First-principles data

* Y6BiP2Te3 in P-1, Sc substituting for Y (next to 1 Bi, 2 P and 3 Te), 1 in 18: DFT (PBEsol) density of states within about 0.4 eV of the Fermi level 0.334 states/eV per atom
* Co2CaN2 in I4/mcm: PET-OMat-S (machine-learned potential) (remark: doubtful: the cell is unstable against strain in DFT) elastic constant C11 185.3 GPa, elastic constant C12 400.6 GPa, elastic constant C13 20.01 GPa, elastic constant C33 87.26 GPa, elastic constant C44 9.91 GPa
* Sn4HfS2Se8 in P3m1: rVV10 bulk modulus 35 GPa
* (11-20) Al3CuNi surface in R3m, 4.2 Å thick film: EAM (force field) surface energy 1.42 J/m2
* (001) Zr8La surface in I4/mmm, 6.8 Å thick film: r2SCAN meta-GGA density of states within about 0.2 eV of the Fermi level 1.716 states/eV per atom
* PtRh3Ir3 in R-3: r²SCAN+SOC density of states within about 0.4 eV of the Fermi level 1.124 states/eV per atom
* AgMg5CaSr in Pm: DFT (PBEsol) volume 26.3 Å³/atom
* (11-20) TlBa2PCl2 surface in P-6m2, 8.9 Å thick film: r2SCAN meta-GGA theoretical band gap 0.69 eV
* CoPt2 in I4/mmm, (110) surface, 3.8 Å film: HSE03 work function 5.22 eV
* Ni8Co3Fe in P-31m: PBEsol+DMFT largest lasting moment of a d shell in the paramagnet 2.481 μB, largest instantaneous moment of a d shell 2.726 μB
* TaZr3Te8 in R-3m, neutral Zr monovacancy, calculated in a cell of 24 atoms: r²SCAN+D3(BJ) density of states within about 0.4 eV of the Fermi level 0.463 states/eV per atom
* Ga3In4As4Sb3 in R3m: PET-OMat-S+D3(BJ) (machine-learned potential) shear modulus (Hill average) 23.78 GPa, Young's modulus (Hill average) 61.60 GPa, elastic constant C11 83.84 GPa, elastic constant C12 32.66 GPa, elastic constant C13 30.14 GPa, elastic constant C33 99.19 GPa
* (110) InCaClBr2 surface in Cmcm, 12.2 Å thick film: HSE06 hybrid DFT surface energy 0.21 J/m2
* CaYPd4Al2 in P-6m2, (11-20) surface, 6.5 Å film: r2SCAN meta-GGA density of states within about 0.2 eV of the Fermi level 0.505 states/eV per atom
* CoLaGeN in P4/nmm, neutral interstitial O, calculated in a cell of 32 atoms: r2SCAN meta-GGA largest shift of a host atom 0.380 Å
* Mg3CdZn2O6 in C222, neutral Mg interstitial, 24-atom cell: HSE06 hybrid DFT theoretical widest gap near the Fermi level 1.761 eV, theoretical gap between filled and empty levels 1.761 eV
* PbSnTi2Ta4 in C2: r2SCAN meta-GGA density of states within about 0.4 eV of the Fermi level 1.065 states/eV per atom, energy of mixing from Ti6SnPb and Ta6SnPb in the F4132 structure 14.76 meV/atom
* (10-10) NbHf2C3 surface in P-3m1, 8.4 Å thick film: r2SCAN meta-GGA work function 3.74 eV
* InZnAuBa in R3m: optPBE-vdW theoretical band gap 0.00 eV
* Hg4SSe2Te in Pmm2, I substituting for Se, 1 in 8: DFT (PBEsol) substitution energy -0.03 eV
* PdSbF6 in Fm-3m, Sb-site Bi, 1 of 4 replaced: MS-B86bl density of states within about 0.4 eV of the Fermi level 0.393 states/eV per atom
* PtRh3La2P4 in C222, Rh-site Au (4-fold site), 1 of 9 replaced: vdW-DF3-opt2 (remark: doubtful: it includes the strain energy of another functional's geometry) substitution energy 0.69 eV
* NiRhPd3 in Cm: SevenNet-l3i5 (machine-learned potential) shear modulus (Hill average) 56.18 GPa, Young's modulus (Hill average) 154.2 GPa, highest zone-centre vibration of the computed cell 201.4 cm⁻¹, energy of mixing from Rh4Ni and Pd4Ni in the I4/m structure 38.43 meV/atom, Poisson's ratio (Hill average) 0.372, longitudinal speed of sound in a polycrystal 4.990 km/s
* AlB2N3 in P63mc, Al-site Zn, 12.5% Zn doping: r²SCAN+rVV10 theoretical gap between filled and empty levels 0.000 eV